r2SCAN+rVV10 gives a restructured, hydroxylated tetragonal-phase SrTiO3(001) slab, SrO-terminated, with OH bridging pairs of Sr and lattice OH, 0.8 OH per square nanometre swapped for F (1.21 nm² surface cell) (remark: from a provisional projection) a mean F-Sr ICOHP (added F bonded to 2 Sr) of -0.95 eV and a mean F-Sr bond order ICOBI (added F bonded to 2 Sr) of 0.11.